Sn₅Te₆(110) surface (space group C2/m), 18.6 Å film
functional: HSE06
near-Fermi-level density of states (DOS, window half-width ≈ 0.2 eV): 0.444 states/eV per atom

Br₆IrK₂(111) surface (space group Fm3̄m), 5.9 Å film
functional: LDA
near-Fermi-level density of states (DOS, window half-width ≈ 0.2 eV): 1.189 states/eV per atom

P₄V(001) surface (space group C2/m), 9.8 Å film
functional: r2SCAN+rVV10
near-Fermi-level density of states (DOS, window half-width ≈ 0.2 eV): 0.380 states/eV per atom

InBi2Te4 (space group R-3m), sheet, 2 layers
functional: r2SCAN+D3(BJ)
near-Fermi-level density of states (DOS, window half-width ≈ 0.2 eV): 0.444 states/eV per atom

Zr2CoNi (space group P21/m), (010) surface, 6.0 Å film
functional: HISS
near-Fermi-level density of states (DOS, window half-width ≈ 0.2 eV): 0.504 states/eV per atom

MgLa3Al2 (space group P-3m1), (11-20) surface, 8.0 Å film
functional: r2SCAN
near-Fermi-level density of states (DOS, window half-width ≈ 0.2 eV): 0.960 states/eV per atom

SrPd5Bi2, (001) film, about 12 Å thick (on the ordered crystal's own axes), with As for the outermost Bi
functional: HSE06
near-Fermi-level density of states (DOS, window half-width ≈ 0.2 eV): 0.498 states/eV per atom

Au2GaSn2 (space group Cmc21), (010) surface, 19.4 Å film
functional: MGGAC
near-Fermi-level density of states (DOS, window half-width ≈ 0.2 eV): 0.270 states/eV per atom

CaF₂Sr(112̄0) surface (space group R3̄m), 12.3 Å film
functional: r2SCAN+SOC
near-Fermi-level density of states (DOS, window half-width ≈ 0.2 eV): 0.264 states/eV per atom

Ca3Pd2Ag (space group P4/mmm), (110) surface, 5.0 Å film
functional: r2SCAN
near-Fermi-level density of states (DOS, window half-width ≈ 0.2 eV): 0.404 states/eV per atom

Pd₃Sc₂Y (space group P4/mmm)
functional: r2SCAN
near-Fermi-level density of states (DOS, window half-width ≈ 0.2 eV): 0.592 states/eV per atom

Fe₄NiPt₅ (space group P4/mmm)
functional: r2SCAN
near-Fermi-level density of states (DOS, window half-width ≈ 0.2 eV): 0.764 states/eV per atom
near-EF spin polarization: -62.66 %
isotropic shear modulus μ (Hill approximation): 89.54 GPa
Young's modulus (Voigt–Reuss–Hill average): 236.4 GPa
C11: 378.6 GPa
C12: 104.5 GPa

CeN (space group Fm3̄m)
functional: WC
near-Fermi-level density of states (DOS, window half-width ≈ 0.2 eV): 1.416 states/eV per atom
mean magnitude of the group velocity on the Fermi surface: 2.063 10⁵ m/s

Co₂Ga₃Ti₃(101̄0) surface (space group P6̄2m), 5.7 Å film
functional: PBEsol
near-Fermi-level density of states (DOS, window half-width ≈ 0.2 eV): 0.799 states/eV per atom

Au3Ag (space group I4/mmm), (100) surface, 8.1 Å film
functional: mBEEF
remark: doubtful
near-Fermi-level density of states (DOS, window half-width ≈ 0.2 eV): 0.329 states/eV per atom

Zr2AgIn (space group P4/mmm)
functional: HISS
near-Fermi-level density of states (DOS, window half-width ≈ 0.2 eV): 0.727 states/eV per atom
mean magnitude of the group velocity on the Fermi surface: 3.798 10⁵ m/s

CuGa₂LaMg(100) surface (space group I4̄m2), 6.4 Å film
functional: HSE06
near-Fermi-level density of states (DOS, window half-width ≈ 0.2 eV): 0.535 states/eV per atom

BaPd2Ga (space group R-3m), (11-20) surface, 4.4 Å film
functional: HSEsol+SOC
remark: doubtful
near-Fermi-level density of states (DOS, window half-width ≈ 0.2 eV): 0.539 states/eV per atom

Ge₂Ni₃Pd₃Si (space group P6̄2m)
functional: HSE06
near-Fermi-level density of states (DOS, window half-width ≈ 0.2 eV): 0.199 states/eV per atom

Ga7Al3 (space group C2/m), (110) surface, 15.3 Å film
functional: r2SCAN
near-Fermi-level density of states (DOS, window half-width ≈ 0.2 eV): 0.384 states/eV per atom

Co₂Fe₂Mn₃ (space group R3m)
functional: LDA
near-Fermi-level density of states (DOS, window half-width ≈ 0.2 eV): 1.474 states/eV per atom

OsAl (space group Pm-3m), (110) surface, 10.6 Å film
functional: LDA
near-Fermi-level density of states (DOS, window half-width ≈ 0.2 eV): 0.875 states/eV per atom

Ni3Ge2 (space group R-3m), (0001) surface, 12.2 Å film
functional: HSE06
near-Fermi-level density of states (DOS, window half-width ≈ 0.2 eV): 0.413 states/eV per atom

Al₃Ga₂PtSc₃(101̄0) surface (space group P6̄2m), 11.5 Å film
functional: HSE12
near-Fermi-level density of states (DOS, window half-width ≈ 0.2 eV): 0.385 states/eV per atom

Ag₃Cu(112̄0) surface (space group R3̄m), 4.2 Å film
functional: PBEsol
near-Fermi-level density of states (DOS, window half-width ≈ 0.2 eV): 0.300 states/eV per atom

Ag₄La₅Y(101) surface (space group P4/mmm), 11.0 Å film
functional: HSE06
near-Fermi-level density of states (DOS, window half-width ≈ 0.2 eV): 0.814 states/eV per atom

IrNiSe4 (space group C2/m), sheet, 2 layers
functional: LDA
near-Fermi-level density of states (DOS, window half-width ≈ 0.2 eV): 0.609 states/eV per atom

wilkmanite (Ni₃Se₄) (space group C2/m), (001) surface plane, 5.3 Å film
functional: r2SCAN
near-Fermi-level density of states (DOS, window half-width ≈ 0.2 eV): 0.754 states/eV per atom

Nb₂NiS₆ (space group C2/m)
functional: HSE06
near-Fermi-level density of states (DOS, window half-width ≈ 0.2 eV): 0.083 states/eV per atom

CGaV₂(112̄0) surface (space group R3̄m), 8.7 Å film
functional: PBEsol
near-Fermi-level density of states (DOS, window half-width ≈ 0.2 eV): 0.748 states/eV per atom

Co₂Y₃(0001) surface (space group P3̄m1), 11.6 Å film
functional: HSE06
near-Fermi-level density of states (DOS, window half-width ≈ 0.2 eV): 0.651 states/eV per atom

GaSc₃ (space group P6₃/mmc)
functional: r2SCAN
near-Fermi-level density of states (DOS, window half-width ≈ 0.2 eV): 1.618 states/eV per atom